Calculations on a Ga atom (neighbours O at 1.82, 1.85, 1.89 and 1.95 Å; nearest metal Ga at 3.03 Å; 2.82 Å from the defect) at interstitial H (charge 0; as H on metal; nearest metals Zn at 1.7 Å, Ga at 2.2 Å, Zn at 2.8 Å, Ga at 2.8 Å and Ga at 3.0 Å) in amorphous InGaZnO4 with HSE06 on r²SCAN geometries (remark: a learned potential made the glass; this form is never the stable one in HSE06) yield a site-projected s spin magnetisation (PAW sphere) of -0.003 electrons, a p-orbital spin population in the atom's PAW sphere of -0.003 electrons and a nd↑ − nd↓ in the atom's PAW sphere of 0.001 electrons. With HSE06 on r²SCAN geometries, we obtain for an In atom (neighbours O at 2.06, 2.13, 2.14, 2.19 and 2.24 Å; nearest metal Zn at 2.99 Å; 4.34 Å from the defect) at an O vacancy holding two H (charge +1; as two H on metals; the missing O was bonded to 1 In, 1 Ga and 2 Zn; nearest metals In at 1.8 Å, Zn at 2.2 Å, Zn at 2.2 Å, Ga at 2.3 Å and Zn at 3.5 Å) in non-crystalline In–Ga–Zn oxide with [In]:[Ga]:[Zn] = 2:1:1 (remark: a learned potential made the glass; the structure isn't a minimum in HSE06; this form is never the stable one in HSE06) a site-projected s spin magnetisation (PAW sphere) of -0.001 electrons, a p-orbital spin population in the atom's PAW sphere of 0.000 electrons and a nd↑ − nd↓ in the atom's PAW sphere of 0.001 electrons.